- SnRu3Nb2 [Cmmm]: r2SCAN meta-GGA mean Bader charge (Nb) 1.22 e, mean Bader charge (Ru) -0.94 e, mean Bader charge (Sn) 0.38 e
- PdTlSe [C2/m]: r2SCAN+rVV10 mean Bader charge (Tl) 0.42 e, mean Bader charge (Pd) -0.01 e, mean Bader charge (Se) -0.41 e
- Sn2MoTi3 [Cmmm]: r2SCAN meta-GGA mean Bader charge (Ti) 1.03 e, mean Bader charge (Mo) -0.84 e, mean Bader charge (Sn) -1.13 e
- alpha-NpNa2O4: r2SCAN+U mean Bader charge (Na) 0.89 e, mean Bader charge (Np) 2.79 e, mean Bader charge (O) -1.14 e
- C15H14ClN3O5 [P-1]: r2SCAN+rVV10 mean Bader charge (C) 0.23 e, mean Bader charge (H) 0.20 e, mean Bader charge (O) -0.93 e, mean Bader charge (N) -0.44 e, mean Bader charge (Cl) -0.21 e
- Sr3Na2Br8 [C2/m]: r2SCAN+rVV10 mean Bader charge (Na) 0.88 e, mean Bader charge (Sr) 1.58 e, mean Bader charge (Br) -0.81 e
- ZrSr4N4 [P-1]: r2SCAN meta-GGA mean Bader charge (Sr) 1.41 e, mean Bader charge (Zr) 2.10 e, mean Bader charge (N) -1.94 e
- CaBa2B6O12 [R-3]: r2SCAN meta-GGA mean Bader charge (Ba) 1.69 e, mean Bader charge (Ca) 1.65 e, mean Bader charge (B) 2.41 e, mean Bader charge (O) -1.62 e
- C8H12N2O6 [P2_1/c]: r2SCAN+rVV10 mean Bader charge (C) 0.73 e, mean Bader charge (H) 0.35 e, mean Bader charge (O) -1.25 e, mean Bader charge (N) -1.29 e
- Ta4La6Sr5O24 [C2/c]: r2SCAN meta-GGA mean Bader charge (Sr) 1.61 e, mean Bader charge (La) 2.15 e, mean Bader charge (Ta) 2.97 e, mean Bader charge (O) -1.37 e
- VMnLiF6 [P4_2nm]: r2SCAN+U mean Bader charge (Li) 0.93 e, mean Bader charge (Mn) 1.67 e, mean Bader charge (V) 2.13 e, mean Bader charge (F) -0.79 e
- VRhSe4 [Pmn2_1]: r2SCAN+rVV10 mean Bader charge (Rh) 0.23 e, mean Bader charge (V) 1.41 e, mean Bader charge (Se) -0.41 e